Within r2SCAN, the (10-13) surface of Sc2MgO (space group P63/mmc) is found to have a vacuum work function of 3.45 eV.
Within r2SCAN, Li3MgAu2(01-11) surface (space group P-3m1) is found to have a vacuum work function of 3.01 eV.
Hf2Pd3Zn(110) surface (space group P4mm) was studied in r2SCAN, where its vacuum work function equals 4.40 eV.
Within r2SCAN, the (010) surface of Nd3As2Se (space group Immm) is found to have a vacuum work function of 2.96 eV.
The (100) surface of V5Cr (space group Cmmm) was studied in r²SCAN+rVV10, where its vacuum work function equals 4.66 eV.
Within r2SCAN, the (010) surface of ErNiAl4 (space group Cmcm) (no spin) is found to have a vacuum work function of 4.12 eV.
Pr2Rh2Cu(112) surface (space group Cmce) was studied in r2SCAN, where its vacuum work function equals 3.44 eV.
Within r2SCAN, CaNiIn3(103) surface (space group Pnma) (spin-unpolarized) is found to have a vacuum work function of 3.66 eV.
Within r2SCAN, the (0001) surface of Sc3N2 (space group R-3m) is found to have a vacuum work function of 3.67 eV.
Within r²SCAN+rVV10, CsNb2S4(010) surface (space group Pnnm) is found to have a vacuum work function of 0.93 eV.
V3Zn(111) surface (space group Pm-3n) was studied in r2SCAN, where its vacuum work function equals 4.00 eV.
The (130) surface of Ti4AlN2 (space group Cmcm) was studied in r2SCAN, where its vacuum work function equals 3.82 eV.